We ran PBE on defect chalcopyrite CdGa2Se4 and found that its reciprocal of the direction-averaged inverse hole effective mass is 0.321 mₑ.
We ran r2SCAN+D3(BJ) on InGa3Te4 [No. 156] and found that its reciprocal of the direction-averaged inverse hole effective mass is 0.220 mₑ.
We ran PBE on rock-salt CaSe [Fm-3m] and found that its reciprocal of the direction-averaged inverse hole effective mass is 0.403 mₑ.
We ran LDA on Mg2Cd2ZnHgTe6 [No. 5] (biaxially strained by +1% in the (100) plane) and found that its reciprocal of the direction-averaged inverse hole effective mass is 0.182 mₑ, its E_strained − E_unstrained is 0.832 meV atom⁻¹ and its ⟨σ∥⟩ (tension positive) is 0.419 GPa.
We ran r²SCAN on LuNbO4 [No. 4] (remark: doubtful) and found that its reciprocal of the direction-averaged inverse hole effective mass is 2.355 mₑ.
We ran PBE+D3(BJ) on Hf2ZrS6 [No. 12] (under biaxial strain of +3% in the (001) plane, other dimensions fixed) and found that its reciprocal of the direction-averaged inverse hole effective mass is 0.756 mₑ, its E_strained − E_unstrained is 19.02 meV atom⁻¹ and its ⟨σ∥⟩ (tension positive) is 4.542 GPa.
When Cd2HgZnS4 [No. 156] (ordered P3m1 structure with 30% unlike-atom pairs) is calculated with PBE+D3, the reciprocal of the direction-averaged inverse hole effective mass is 0.375 mₑ.
When In3GaSe2S2 [R3m] (-1.5% biaxial strain in the (0001) plane) is calculated with PBE+D3(BJ), the reciprocal of the direction-averaged inverse hole effective mass is 0.277 mₑ.
When Mg2SnSiO6 [No. 146] (biaxially strained by +3% in the (0001) plane) is calculated with PBEsol+D3(BJ) (remark: doubtful), the reciprocal of the direction-averaged inverse hole effective mass is 2.418 mₑ.
When arsenopyrite FeAsS is calculated with PBE (remark: doubtful), the reciprocal of the direction-averaged inverse hole effective mass is 1.718 mₑ.
We ran LDA on hexagonal CdS (+6.75% [11-20]/[0001] shear strain) and found that its reciprocal of the direction-averaged inverse hole effective mass is 0.296 mₑ, its E_strained − E_unstrained is 5.325 meV atom⁻¹ and its shearing stress (τ) is 1.060 GPa. Experiment gives unstrained CdS (P63mc) a hole mass of 0.8 m_e (300 K).
When In4HfZrSi2O14 [No. 8] is calculated with PBEsol, the reciprocal of the direction-averaged inverse hole effective mass is 2.578 mₑ.
We ran PBE on BaMgTe2O7 [No. 40] (uniaxial ε_[100] = +3%, ε⊥ = 0) (remark: doubtful) and found that its reciprocal of the direction-averaged inverse hole effective mass is 2.144 mₑ.
When cubic BaTiO3 [No. 221] is calculated with LDA (remark: doubtful), the reciprocal of the direction-averaged inverse hole effective mass is 1.087 mₑ.
We ran PBE on LuAlO3 [No. 194] and found that its reciprocal of the direction-averaged inverse hole effective mass is 1.180 mₑ.
We ran PBE on MgZnGeO4 [No. 24] (remark: doubtful) and found that its reciprocal of the direction-averaged inverse hole effective mass is 3.140 mₑ.
When In2Al3P2As3 [R3m] is calculated with PBEsol, the reciprocal of the direction-averaged inverse hole effective mass is 0.222 mₑ.
When NaCl-type BaO is calculated with LDA, the reciprocal of the direction-averaged inverse hole effective mass is 1.048 mₑ.
When In4Te2SeS [No. 6] is calculated with SCAN, the reciprocal of the direction-averaged inverse hole effective mass is 0.159 mₑ.
We ran PBEsol on ZrCoAs [F-43m] and found that its reciprocal of the direction-averaged inverse hole effective mass is 1.198 mₑ, its isotropic shear modulus μ (Hill approximation) is 88.99 GPa, its VRH-averaged elastic modulus E is 226.9 GPa, its C11 is 299.8 GPa and its C12 is 102.0 GPa.
When PbCdSe2 [No. 156] is calculated with PBEsol, the reciprocal of the direction-averaged inverse hole effective mass is 0.634 mₑ.
We ran WC on Al4P3Sb [No. 8] (+1.2% [010]/[001] shear strain) and found that its reciprocal of the direction-averaged inverse hole effective mass is 0.280 mₑ, its E_strained − E_unstrained is 0.446 meV atom⁻¹ and its shearing stress (τ) is 0.524 GPa.
We ran PBEsol+D3 on BeZn3S4 [No. 156] (under biaxial strain of +2% in the (11-20) plane, other dimensions fixed) and found that its reciprocal of the direction-averaged inverse hole effective mass is 0.489 mₑ.
We ran PBEsol+D3 on AuBiSSe [No. 160] (P = 3 GPa) and found that its reciprocal of the direction-averaged inverse hole effective mass is 0.532 mₑ.
When a sheet of ZrPtS2Se2 (+4.5% uniaxial strain along a shortest lattice vector, other dimensions held) is calculated with WC, the reciprocal of the direction-averaged inverse hole effective mass is 0.643 mₑ.
We ran GLLB-SC on ZnCdSSe [No. 6] (uniaxial ε_[010] = +2%, ε⊥ = 0) and found that its reciprocal of the direction-averaged inverse hole effective mass is 0.328 mₑ.
When TiGeO4 [No. 31] (at the lattice parameters of SnGeO4) is calculated with RPBE, the reciprocal of the direction-averaged inverse hole effective mass is 1.736 mₑ.
When LuAgZnP2 [P3m1] is calculated with LDA (remark: doubtful: the gap is so narrow that the bands may be inverted), the reciprocal of the direction-averaged inverse hole effective mass is 0.153 mₑ.
When Ga2PAs [P3m1] is calculated with PBE, the reciprocal of the direction-averaged inverse hole effective mass is 0.204 mₑ.
When Sr3As4 [No. 43] (at the lattice parameters of Sr3P4) is calculated with r²SCAN, the reciprocal of the direction-averaged inverse hole effective mass is 0.818 mₑ.
We ran PBEsol on alpha-BiB3O6 (biaxially strained by +0.75% in the (100) plane) and found that its reciprocal of the direction-averaged inverse hole effective mass is 1.619 mₑ.
We ran r²SCAN on SnGeN2 [No. 46] (biaxially strained by +1% in the (001) plane) and found that its reciprocal of the direction-averaged inverse hole effective mass is 0.535 mₑ.